{"compound": "IrBr3", "space_group": "P-31m", "method": "r²SCAN+rVV10", "E_form [eV per atom]": -0.38, "measured": "IrBr3 (C2/m): formation enthalpy = -33.1 kcal/mol (298 K)"}
{"compound": "filled beta-Mn-type Mo₃Ni₂N", "method": "r²SCAN", "E_form [eV per atom]": -0.27}
{"compound": "KNaSe₃", "space_group": "Cmc2₁, orthorhombic", "method": "r²SCAN+rVV10", "E_form [eV per atom]": -0.86}
{"compound": "InSe₂", "space_group": "Cmcm, orthorhombic", "method": "r²SCAN", "E_form [eV per atom]": -0.50}
{"compound": "MgOs₂O₆", "space_group": "P4₂/mnm, tetragonal", "method": "r²SCAN", "E_form [eV per atom]": -1.58}
{"compound": "Ra₂LaPaO₆", "space_group": "C2/m, monoclinic", "method": "r²SCAN", "E_form [eV per atom]": -3.51}
{"compound": "TaPtZn", "space_group": "P-62m", "method": "r²SCAN", "E_form [eV per atom]": -0.52}
{"compound": "Ni₅CoSe₁₂", "space_group": "C2/m, monoclinic", "method": "r²SCAN+rVV10", "E_form [eV per atom]": -0.34}
{"compound": "CaMn₄S₈", "space_group": "R3̄m, rhombohedral", "method": "r²SCAN", "E_form [eV per atom]": -1.05}
{"compound": "GeB4O7", "space_group": "Pmn21", "method": "r²SCAN", "E_form [eV per atom]": -2.31}
{"compound": "Nb₆W₅Fe", "space_group": "Immm, orthorhombic", "method": "r²SCAN", "E_form [eV per atom]": 0.01}
{"compound": "GdI₂", "space_group": "R3m, rhombohedral", "method": "r²SCAN+rVV10", "E_form [eV per atom]": -1.53}
{"compound": "β-CaCu", "method": "r²SCAN", "E_form [eV per atom]": -0.11}
{"compound": "AcB₃O₆", "space_group": "Ibam, orthorhombic", "method": "r²SCAN", "E_form [eV per atom]": -2.97}
{"compound": "Li₂LaPuO₂Se₂", "space_group": "P4mm, tetragonal", "method": "r²SCAN", "E_form [eV per atom]": -2.55}
{"compound": "Au₆ZnSn", "space_group": "C2/m, monoclinic", "method": "r²SCAN", "E_form [eV per atom]": -0.04}